First-principles data

| Compound | Symmetry | System | Theory | Work function [eV] |
|---|---|---|---|---|
| WTa(100) slab | C2/m | d_slab = 11.2 Å | GGA-PBEsol | 4.15 |
| Co3Se4 | - | (001) film, about 11 Å thick, with Te for the outermost Se | r²SCAN | 4.71 |
| Cu3Pt(111) slab | Pm-3m | d_slab = 4.3 Å | GGA-PBEsol | 5.17 |
| MnGe (manganese monogermanide) | P213 | (001) surface plane, d_slab = 7.1 Å | r²SCAN | 4.38 |